Simulation summary

EuLuS2 in R-3m by r²SCAN -> nearest neighbours (Lu–S) 2.71 Å, nearest neighbours (Eu–S) 2.89 Å
Cu2Cr3HfSe8 in R-3m by r²SCAN -> elastic constant (C11) 121 GPa, elastic constant (C12) 58.9 GPa, elastic constant (C13) 57.1 GPa, elastic constant (C33) 115 GPa, elastic constant (C44) 28.7 GPa, elastic constant (C14) 2.3 GPa
CaInAlF6 in P312 by r²SCAN -> mean electron effective mass 0.99 m_e
Cu3SbSe4 in P-43m by r²SCAN -> absorption of a small sphere in water (400 to 700 nm) 13 μm²/μm³, absorption of a small sphere in water (700 to 1350 nm) 9.4 μm²/μm³
AgOs2O2Br6 in Cm by r2SCAN+rVV10 -> field gradient Vzz (Ag) 3.95 ×10²¹ V/m², field gradient's asymmetry (Ag) 0.83
NiRuIr2 in P4/mmm by r²SCAN -> formation energy 0.00 eV/atom
LiSrYS3 in C2/m by r²SCAN -> electrons per atom (filled shells, Y 4d) 1.8, electrons per atom (filled shells, S 3p) 5.1, band centre from the valence band top (filled shells, S 3p) -1.67 eV
TaNb3N in P2/m by r²SCAN -> states at the Fermi level 0.51 per eV per atom